First-principles data

formula	space group	theory	result
CuGa3P2Se2	P-4m2	r2SCAN	lattice constant a 3.885 Å; lattice constant c 11.14 Å; density 4.867 g/cm³; mean distance to the nearest neighbour 2.374 Å
rhombohedral RhNiF6	#148	r2SCAN	lattice constant a 4.916 Å; lattice constant c 13.47 Å; density 4.869 g/cm³; mean distance to the nearest neighbour 1.932 Å; shortest distance from F to its first shell of neighbours 1.927 Å; longest distance from F to its first shell of neighbours 1.965 Å